## polar orthorhombic (Pca21) HfO2 with Sc on 6.25% of the cation sites and compensating vacancies on 1.56% of the O sites, clamped to the polar phase's (001) plane at +3% biaxial strain, in its own lowest orientation, one quasi-random Hf30Sc2O63 cell
HSE06 on r²SCAN+rVV10 geometries results
remark: not checked against measurements
total energy difference with respect to the Pca2_1 ferroelectric film: -22.9 meV per formula unit